DFT results

PBEsol+D3(BJ) predicts that rock-salt sodium bromide (under uniaxial strain of +3% in the [001] direction) has a strain energy Es of 3.369 meV atom⁻¹ and a uniaxial normal stress (compression negative) of 1.392 GPa. PET-OMAD-S (machine-learned potential) gives ordered CaSe₀.₅Te₀.₅ [R3̄m] (-3% biaxial (101̄0) strain at constant perpendicular cell length) a strain energy Es of 17.81 meV atom⁻¹ and an average in-plane stress (σxx + σyy)/2 (tensile > 0) of -3.655 GPa. MACE-MPA-0+D3(BJ) (machine-learned potential) gives CdAl₂SnO₆ [P3̄m1] ((0001) biaxial strain, ε = +1.5%) a strain energy Es of 1.730 meV atom⁻¹ and an average in-plane stress (σxx + σyy)/2 (tensile > 0) of 1.312 GPa. PET-OMat-S (machine-learned potential) predicts that SnSi11 [P3m1] (-2.25% biaxial strain in the (0001) plane, other dimensions held) has a strain energy Es of 14.05 meV atom⁻¹ and an average in-plane stress (σxx + σyy)/2 (tensile > 0) of -4.934 GPa. PET-MAD-S 1.6 (machine-learned potential) predicts that Ta2N2PCl [Pc] (-2% biaxial strain in the (010) plane) has a strain energy Es of 10.67 meV atom⁻¹ and an average in-plane stress (σxx + σyy)/2 (tensile > 0) of -6.235 GPa. PBEsol predicts that ordered Ba₀.₅Sr₀.₅ZrO₃ [P4/mmm] ((001) biaxial strain, ε = +2.4%) (remark: doubtful) has a strain energy Es of 17.27 meV atom⁻¹. SevenNet-0 (machine-learned potential) predicts that LaYAl₂O₆ [Imm2] (uniaxial strain ∥ [001]: -4.5%, transverse dimensions constant) has a strain energy Es of 25.26 meV atom⁻¹ and a uniaxial normal stress (compression negative) of -17.15 GPa. PET-OMat-S (machine-learned potential) gives In3Ga3WO12 [R3] (+2% biaxial strain in the (0001) plane) a strain energy Es of 4.405 meV atom⁻¹ and an average in-plane stress (σxx + σyy)/2 (tensile > 0) of 2.695 GPa. PBE+D3(BJ) gives cadmium chloride [R3̄m] (under uniaxial strain of -2% in the [112̄0] direction) a strain energy Es of 1.605 meV atom⁻¹ and a uniaxial normal stress (compression negative) of -0.908 GPa. AM05 gives cubic cesium lead bromide [Pm3̄m] ((001) biaxial strain, ε = +1.5%) (remark: doubtful) a strain energy Es of 3.020 meV atom⁻¹. PET-MAD-S 1.6 (machine-learned potential) predicts that Ba₂SnTiO₆ [Fm3̄m] (under uniaxial strain of -3% in the [110] direction) has a strain energy Es of 10.76 meV atom⁻¹ and a uniaxial normal stress (compression negative) of -8.669 GPa. PBEsol gives CoPdSbAs [Pmm2] (+2.4% biaxial (001) strain at constant perpendicular cell length) a strain energy Es of 17.67 meV atom⁻¹ and an average in-plane stress (σxx + σyy)/2 (tensile > 0) of 6.661 GPa. PET-OMAD-S (machine-learned potential) gives NbZrTi₂Si₄ [Pmmm] (uniaxial strain ∥ [001]: +2.4%, transverse dimensions constant) a strain energy Es of 6.905 meV atom⁻¹ and a uniaxial normal stress (compression negative) of 5.694 GPa. MACE-MPA-0 (machine-learned potential) gives Pb₂ZrSnO₆ [Amm2] ((001) biaxial strain, ε = +1%) a strain energy Es of 1.867 meV atom⁻¹ and an average in-plane stress (σxx + σyy)/2 (tensile > 0) of 2.017 GPa. MS2 gives wurtzite zinc sulfide (under uniaxial strain of +0.5% in the [0001] direction) a strain energy Es of 0.130 meV atom⁻¹ and a uniaxial normal stress (compression negative) of 0.616 GPa. SevenNet-0 (machine-learned potential) gives RuNi₃Ge₃Si [Pm] ((001) biaxial strain, ε = +2.4%) (remark: doubtful: it relaxed to a cell whose proportions differ from the given one's by over 8%) a strain energy Es of 5.656 meV atom⁻¹ and an average in-plane stress (σxx + σyy)/2 (tensile > 0) of 2.701 GPa.